Within r2SCAN meta-GGA, Ca$_{2}$CoB$_{10}$ (Pbam) is found to have a partial DOS of Ca 3d states at E$_{F}$ per eV and Ca atom of 0.024, a partial DOS of Co 3d states at E$_{F}$ per eV and Co atom of 0.42 and a partial DOS of B 2p states at E$_{F}$ per eV and B atom of 0.013.
Hf$_{3}$Pt$_{12}$Cu (P4/mmm) was studied in r2SCAN meta-GGA, where its partial DOS of Hf 5d states at E$_{F}$ per eV and Hf atom equals 0.19, its partial DOS of Pt 5d states at E$_{F}$ per eV and Pt atom equals 0.55 and its partial DOS of Cu 3d states at E$_{F}$ per eV and Cu atom equals 0.49.
LaPd2Bi2 (P4/nmm) was studied in r2SCAN+rVV10, where its partial DOS of La 5d states at E$_{F}$ per eV and La atom equals 0.53, its partial DOS of La 4f states at E$_{F}$ per eV and La atom equals 0.12, its partial DOS of Pd 4d states at E$_{F}$ per eV and Pd atom equals 0.25, its partial DOS of Bi 6s states at E$_{F}$ per eV and Bi atom equals 0.037 and its partial DOS of Bi 6p states at E$_{F}$ per eV and Bi atom equals 0.38.
Within r2SCAN meta-GGA, TiTa$_{3}$Ga$_{2}$C$_{2}$ (P3m1) is found to have a partial DOS of Ti 3d states at E$_{F}$ per eV and Ti atom of 0.76, a partial DOS of Ta 5d states at E$_{F}$ per eV and Ta atom of 0.54, a partial DOS of Ga 4s states at E$_{F}$ per eV and Ga atom of 0.007, a partial DOS of Ga 4p states at E$_{F}$ per eV and Ga atom of 0.15 and a partial DOS of C 2p states at E$_{F}$ per eV and C atom of 0.062.
Sr$_{3}$In$_{4}$Sn$_{4}$ (Immm) was studied in r2SCAN meta-GGA, where its partial DOS of Sr 4d states at E$_{F}$ per eV and Sr atom equals 0.25, its partial DOS of In 5s states at E$_{F}$ per eV and In atom equals 0.14, its partial DOS of In 5p states at E$_{F}$ per eV and In atom equals 0.25, its partial DOS of Sn 5s states at E$_{F}$ per eV and Sn atom equals 0.072 and its partial DOS of Sn 5p states at E$_{F}$ per eV and Sn atom equals 0.29.
Within r2SCAN meta-GGA, Hf$_{4}$InC$_{2}$Se (P$\bar{6}$m2) is found to have a partial DOS of Hf 5d states at E$_{F}$ per eV and Hf atom of 0.25, a partial DOS of In 5s states at E$_{F}$ per eV and In atom of 0.023, a partial DOS of In 5p states at E$_{F}$ per eV and In atom of 0.093, a partial DOS of C 2p states at E$_{F}$ per eV and C atom of 0.020 and a partial DOS of Se 4p states at E$_{F}$ per eV and Se atom of 0.020.
SrPt$_{2}$GaSi (P4/nmm) was studied in r2SCAN meta-GGA, where its partial DOS of Sr 4d states at E$_{F}$ per eV and Sr atom equals 0.54, its partial DOS of Pt 5d states at E$_{F}$ per eV and Pt atom equals 0.34, its partial DOS of Ga 4s states at E$_{F}$ per eV and Ga atom equals 0.047, its partial DOS of Ga 4p states at E$_{F}$ per eV and Ga atom equals 0.65 and its partial DOS of Si 3p states at E$_{F}$ per eV and Si atom equals 0.47.
Within r2SCAN meta-GGA, La$_{2}$Ni$_{4}$PdAs$_{3}$ (P$\bar{4}$m2) is found to have a partial DOS of La 5d states at E$_{F}$ per eV and La atom of 0.50, a partial DOS of La 4f states at E$_{F}$ per eV and La atom of 0.092, a partial DOS of Ni 3d states at E$_{F}$ per eV and Ni atom of 0.82, a partial DOS of Pd 4d states at E$_{F}$ per eV and Pd atom of 0.37, a partial DOS of As 4s states at E$_{F}$ per eV and As atom of 0.021 and a partial DOS of As 4p states at E$_{F}$ per eV and As atom of 0.39.
Within r2SCAN meta-GGA, La$_{2}$Ni$_{2}$Ga$_{3}$Sn (Cmmm) is found to have a partial DOS of Sn 5p states at E$_{F}$ per eV and Sn atom of 0.31.
Sr$_{2}$MnPd$_{3}$As$_{4}$ (P$\bar{4}$m2) was studied in r2SCAN meta-GGA, where its partial DOS of Sr 4d states at E$_{F}$ per eV and Sr atom equals 0.16, its partial DOS of Mn 3d states at E$_{F}$ per eV and Mn atom equals 0.28, its partial DOS of Pd 4d states at E$_{F}$ per eV and Pd atom equals 0.27, its partial DOS of As 4s states at E$_{F}$ per eV and As atom equals 0.023 and its partial DOS of As 4p states at E$_{F}$ per eV and As atom equals 0.35.
Within r2SCAN meta-GGA, Y$_{2}$MnB$_{10}$ (Pbam) is found to have a partial DOS of Y 4d states at E$_{F}$ per eV and Y atom of 0.42, a partial DOS of Mn 3d states at E$_{F}$ per eV and Mn atom of 0.70 and a partial DOS of B 2p states at E$_{F}$ per eV and B atom of 0.067.
Ba8PdAu2N (Cmmm) was studied in r2SCAN meta-GGA, where its partial DOS of Ba 5d states at E$_{F}$ per eV and Ba atom equals 0.72, its partial DOS of Pd 4d states at E$_{F}$ per eV and Pd atom equals 0.059, its partial DOS of Au 5d states at E$_{F}$ per eV and Au atom equals 0.022 and its partial DOS of N 2p states at E$_{F}$ per eV and N atom equals 0.20.
Within r2SCAN meta-GGA, Cr$_{2}$MnRu (P4mm) is found to have a partial DOS of Cr 3d states at E$_{F}$ per eV and Cr atom of 0.21, a partial DOS of Mn 3d states at E$_{F}$ per eV and Mn atom of 0.11 and a partial DOS of Ru 4d states at E$_{F}$ per eV and Ru atom of 0.54.
Within r2SCAN meta-GGA, Hf$_{2}$Co$_{3}$ (Cmce) is found to have a partial DOS of Hf 5d states at E$_{F}$ per eV and Hf atom of 0.63 and a partial DOS of Co 3d states at E$_{F}$ per eV and Co atom of 0.64.
Zr5H8 (I4/m) was studied in r2SCAN meta-GGA, where its partial DOS of Zr 4d states at E$_{F}$ per eV and Zr atom equals 0.60 and its partial DOS of H 1s states at E$_{F}$ per eV and H atom equals 0.002.
Y$_{4}$P$_{3}$Se (I4/mmm) was studied in r2SCAN meta-GGA, where its partial DOS of Y 4d states at E$_{F}$ per eV and Y atom equals 0.32, its partial DOS of P 3p states at E$_{F}$ per eV and P atom equals 0.065 and its partial DOS of Se 4p states at E$_{F}$ per eV and Se atom equals 0.044.
Within r2SCAN meta-GGA, CuFe2Se4 (Fd-3m) is found to have a partial DOS of Cu 3d states at E$_{F}$ per eV and Cu atom of 0.26, a partial DOS of Fe 3d states at E$_{F}$ per eV and Fe atom of 1.17 and a partial DOS of Se 4p states at E$_{F}$ per eV and Se atom of 0.50.
Within r2SCAN meta-GGA, MgPt$_{6}$Sb (P4/mmm) is found to have a partial DOS of Pt 5d states at E$_{F}$ per eV and Pt atom of 0.62, a partial DOS of Sb 5s states at E$_{F}$ per eV and Sb atom of 0.001 and a partial DOS of Sb 5p states at E$_{F}$ per eV and Sb atom of 0.055.
Within r2SCAN meta-GGA, Y$_{2}$Ni$_{5}$P$_{3}$ (Cmc2$_{1}$) is found to have a partial DOS of Y 4d states at E$_{F}$ per eV and Y atom of 0.53, a partial DOS of Ni 3d states at E$_{F}$ per eV and Ni atom of 0.52 and a partial DOS of P 3p states at E$_{F}$ per eV and P atom of 0.26.
Within r2SCAN meta-GGA, Y$_{2}$Mn$_{12}$P$_{7}$ (P$\bar{6}$) is found to have a partial DOS of Y 4d states at E$_{F}$ per eV and Y atom of 0.48, a partial DOS of Mn 3d states at E$_{F}$ per eV and Mn atom of 0.68 and a partial DOS of P 3p states at E$_{F}$ per eV and P atom of 0.10.
La$_{3}$Ag$_{9}$Ga$_{2}$ (Immm) was studied in r2SCAN meta-GGA, where its partial DOS of La 5d states at E$_{F}$ per eV and La atom equals 1.05, its partial DOS of La 4f states at E$_{F}$ per eV and La atom equals 0.12, its partial DOS of Ag 4d states at E$_{F}$ per eV and Ag atom equals 0.044, its partial DOS of Ga 4s states at E$_{F}$ per eV and Ga atom equals 0.037 and its partial DOS of Ga 4p states at E$_{F}$ per eV and Ga atom equals 0.64.
Th$_{7}$Ru$_{3}$ (P6$_{3}$mc) was studied in r2SCAN meta-GGA, where its partial DOS of Th 6d states at E$_{F}$ per eV and Th atom equals 0.79, its partial DOS of Th 5f states at E$_{F}$ per eV and Th atom equals 0.23 and its partial DOS of Ru 4d states at E$_{F}$ per eV and Ru atom equals 0.30.
SrCu$_{4}$Ga$_{2}$ (I4/mcm) was studied in r2SCAN meta-GGA, where its partial DOS of Sr 4d states at E$_{F}$ per eV and Sr atom equals 0.49, its partial DOS of Cu 3d states at E$_{F}$ per eV and Cu atom equals 0.13, its partial DOS of Ga 4s states at E$_{F}$ per eV and Ga atom equals 0.047 and its partial DOS of Ga 4p states at E$_{F}$ per eV and Ga atom equals 0.63.
Within r2SCAN meta-GGA, Ba$_{3}$Ir$_{2}$Ga$_{4}$ (C2/m) is found to have a partial DOS of Ba 5d states at E$_{F}$ per eV and Ba atom of 0.54, a partial DOS of Ir 5d states at E$_{F}$ per eV and Ir atom of 0.52, a partial DOS of Ga 4s states at E$_{F}$ per eV and Ga atom of 0.059 and a partial DOS of Ga 4p states at E$_{F}$ per eV and Ga atom of 0.51.